Calculated properties

At the r2SCAN ΔSCF on r2SCAN+rVV10 geometries level, a Si atom (in C2H7NSi; bonded to H and N, and to 2 N of the surface) of the adsorbed product of the step N-H* + N-SiH(NMe2)2* → (N)2SiH(NMe2)* + HNMe2 (earlier: SiH(NMe2)3 binds at N-H and loses NMe2 as HNMe2) on β-Si3N4(0001) with 6.0 NH2 and 6.0 NH per nm² (coverage 0.67 per nm²) (remark: not checked against measurements; the product may have lower forms) shows a core-level Si 2p3/2 binding-energy shift (relative to Si bonded to H and 3 N in gaseous SiH(NMe2)3) of -1.33 eV, an initial-state part of the Si 2p3/2 shift (relative to Si bonded to H and 3 N in gaseous SiH(NMe2)3) of -0.17 eV and a final-state (screening) part of the Si 2p3/2 shift (relative to Si bonded to H and 3 N in gaseous SiH(NMe2)3) of -1.16 eV.

At the r2SCAN+rVV10 with PBEsol's Born charges and ε∞ level, perovskite SrTiO3 with 1 Hf for Ti in 4 formula units ((001) film at -3% biaxial strain, space group P4, pseudocubic axes a ≤ b, single domain at 0 K and fixed strain) (remark: this method missed its lab check; for one orientation of the dopants; the cell is polar, so this may be a frozen ferroelectric's response; r2SCAN+rVV10 missed a lab check of how strain shifts anatase's soft mode; omits the quantum motion that keeps real SrTiO3 non-polar) shows a polarization induced by 1 MV/cm (normal to the film, in the softer sense) of 3.53 μC/cm² and an energy density stored at 1 MV/cm (normal to the film, in the softer sense) of 1.80 J/cm³.

According to HSE06 on r2SCAN geometries, an O atom (bonded to 1 In, 1 Ga and 2 Zn at 1.86 to 2.24 Å) in amorphous In-Ga-Zn oxide (In:Ga:Zn = 2:1:1) (defect-free, quenched sample 2) (remark: such values missed their lab check; a learned potential made the glass) has a quadrupole coupling C_Q of ¹⁷O of -2.09 MHz.

According to PBEsol on rescaled r2SCAN geometries, a free-standing 1.41 nm thick (110) film of Nb in Im-3m (6 atomic layers, 300 K, current along [001]) (remark: not checked against measurements) has a ballistic conductance per width of 30.5 G₀/nm, a ballistic conductance per cross-sectional area of 1.70 ×10¹⁵ S/m², a ratio to the bulk's ballistic conductance per area of 0.859 and a ratio to the bulk's conductivity (at the same constant relaxation time) of 0.777.